Calculated properties

the gas-phase ion-pair formation e⁻ + LaF → La⁺ + F⁻ + e⁻ was studied in B2GP-PLYP-D3(BJ)//ωB97X-D3(BJ) (remark: not checked against measurements; an atom's spin-orbit lowering may be too small), where its 0 K thermochemical threshold energy equals 8.85 eV.
Within r2SCAN+rVV10, MgO in the rock-salt structure with Be occupying 2 of the 16 Mg sites in the cell (model: one quasi-random cell, film orientation: (001), biaxial strain: +1%, space group: P1) (remark: not checked against measurements) is found to have a strain-induced energy change ΔE from the zero-stress state of 3.1 meV per formula unit and an average biaxial stress (+ tensile, − compressive) of 2.7 GPa.
vanadium on W's site beside O on Se's site in free-standing monolayer 2H-WSe2 was studied in r2SCAN+rVV10, where its most stable charge state for E_F at midgap equals -1 e.
The band of the Ge-Si stretch of SiH2 bonded to Cl and Ge (one mode per cell) at the reacting site after the step SiH2Cl2(g) → SiH2Cl* + Cl* (at neighbouring atoms of two dimers in one row (bare Ge and bare Ge)) on Si(001)-(2×1):H surface (termination intact outside the sites involved) (cell area 2.4 nm²) was studied in r2SCAN+rVV10 (remark: the product may have lower forms), where its average length of the stretching bonds equals 2.381 Å, its Cartesian interatomic force constant along the bond equals 8.4 eV/Å² and its fraction of the band's vibrational character from the assigned motion equals 75 %.
Within PBEsol ΔSCF on r2SCAN+rVV10 geometries, a C atom (in C9H17HfN2O3; bonded to 3 H and N; one of 4 alike) of the adsorbed product of the step O-Hf(C5H5)(NMe2)2* + O3 → O-Hf(NMe2)2(C5H5O3)* (earlier: HfCp(NMe2)3 binds at O-H and loses NMe2 as HNMe2) on OH-terminated α-cristobalite SiO2(101) bearing 4.9 single Si–OH groups per square nanometer (surface coverage 0.61 nm⁻²) (remark: its lab check passed, but had no case like this; the product may have lower forms) is found to have an E_B(C 1s) (adsorbate-free surface E_vac = 0, calibrated to one experimental line) of 291.01 eV.
The reaction Ga* + 3 F* + 2 Al(CH3)3(g) → Ga vacancy + GaF(CH3)2(g) + 2 AlF(CH3)2(g) at a top Ga atom (originally bonded to 3 F and 2 O) on fluorinated β-Ga2O3(010), with 11.6 F per nm² (1.37 nm² cell) was studied in RPBE//r2SCAN+rVV10 (remark: r2SCAN+rVV10 missed its lab check on which materials etch; the surface is metastable, as it has a lower form), where its net reaction energy per atom removed equals -0.40 eV.
Na-Ga co-doped wurtzite ZnO with 8.33% Na and 8.33% Ga on the cation sites (0 GPa, Zn40Na4Ga4O48 quasirandom supercell, single configuration, one polar domain) was studied in r2SCAN+rVV10, where its e33 (clamped-ion) equals -0.58 C/m², its internal-relaxation part of the piezoelectric stress coefficient e33 equals 1.93 C/m² and its C33 (clamped-ion) equals 297 GPa.
A surface Al atom (bonded to 4 O, and to C of the adsorbate; 1.6 Å below the adsorbate-free surface's top heavy atom) beside intact adsorbed MgCp2 on a-Al2O3 (7.2 OH/nm²) (surface coverage 0.90 nm⁻²) was studied in PBEsol ΔSCF on r2SCAN+rVV10 geometries (remark: its lab check passed, but had no case like this; one small patch, and a learned potential made the glass; the surface is metastable, as it has a lower form; partly dissociated, with a bond stretched by over 18%; a bond of the surface opens), where its Al 2p3/2 CLS relative to the substrate component equals 0.14 eV.
Within harmonic transition-state theory on optB88-vdW//rev-vdW-DF2, the reaction SiBr2Cl* → SiBr2* + Cl* on Si-terminated NbSi2(10-12) (remark: the same calculation in rev-vdW-DF2 missed its lab check on barriers) is found to have a 200 °C forward rate constant, log10(k/s⁻¹) of 10.0, a 300 °C forward rate constant, log10(k/s⁻¹) of 10.4, a 400 °C forward rate constant, log10(k/s⁻¹) of 10.7 and a log₁₀(k_−1/s⁻¹), reverse step, per site with θ = 1 for each reacting adsorbate, T = 300 °C of 8.3.
Within rev-vdW-DF2, the band of the Ga-O stretch of OH2 bonded to Ga (mixed with the torsion of OH bonded to Ga; 3 modes per cell) on GaN(0001) with three OH and one H2O per four surface Ga atoms (one adsorbate on each) (cell area 1.0 nm²) (remark: the slab has an unscreened polarization field) is found to have an intensity-weighted mean harmonic frequency of 470 cm^-1.
Within PBE0-D3(BJ)/SMD//B3LYP-D4 with no outer waters, the aqueous conversion of [NbO(H3SiO4)(OH)3(H2O)]⁻ (distorted octahedral, singlet, ligand bound by 1 O, protonated at O ×3) to [NbO(H2SiO4)(OH)2(H2O)]⁻ (octahedral, singlet, ligand bound by 2 O, protonated at O ×2) (balanced by liquid water; ligand, in any protonation state: silicate) (remark: not checked against measurements) is found to have a standard ΔG at 25 °C of 13.0 kJ/mol.
Within LAK on r2SCAN geometries, an O atom (bonded to 4 Zn; 3.02 Å from the defect) at interstitial H (charge -1; as H on metal; nearest metals Zn at 1.7 Å, Zn at 1.8 Å, Zn at 2.6 Å, Zn at 3.3 Å and Zn at 3.3 Å) in amorphous Ga-Zn oxide (Ga:Zn = 1:5) (remark: such values missed their lab check; a learned potential made the glass; usually not the lowest form at this charge) is found to have a ¹⁷O QCC (C_Q) of 1.92 MHz.
Within LAK on r2SCAN geometries, an H atom (neighbours Zn at 1.70 Å (which has 3 O), Zn at 1.73 Å (3 O); nearest O at 2.63 and 2.65 Å) with the most spin in its sphere at interstitial H (charge 0; as H on metal; nearest metals Zn at 1.7 Å, Zn at 1.7 Å, Ga at 3.1 Å, Ga at 3.2 Å and Zn at 3.4 Å) in InGaZnO4 with an amorphous structure (remark: a learned potential made the glass; the structure isn't a minimum in HSE06; this form is never the stable one in HSE06) is found to have a s-orbital spin population in the atom's PAW sphere of 0.099 electrons.
BH overlayer on Mo(321) (surface cell area 1.11 nm²) was studied in r2SCAN+rVV10//rev-vdW-DF2, where its adsorbate formation energy averaged over the layer, 16.2 nm⁻², with chemical potentials set by BH3(g) and H2(g) equals -1.91 eV, its adsorbate formation energy averaged over the layer, 21.6 nm⁻², with chemical potentials set by BH3(g) and H2(g) equals -1.71 eV, its adsorbate formation energy averaged over the layer, 22.5 nm⁻², with chemical potentials set by BH3(g) and H2(g) equals -1.67 eV and its adsorbate formation energy averaged over the layer, 23.4 nm⁻², with chemical potentials set by BH3(g) and H2(g) equals -1.64 eV.
Within optB88-vdW//rev-vdW-DF2, splitting of chemisorbed AlH2Cl into adsorbed AlH2 and a chlorine adatom on Al-terminated θ-CuAl2(001) (remark: the same calculation in rev-vdW-DF2 missed its lab check) is found to have an activation energy from the adsorbed reactant of 0.18 eV and an E_TS relative to the gas-phase reactant of -1.55 eV.
the removal of one bromine atom from an isolated SbO2Br molecule to leave SbO2 was studied in CCSD(T)//ωB97X-D3(BJ) (remark: not checked against measurements), where its BDE at 0 K equals 2.16 eV.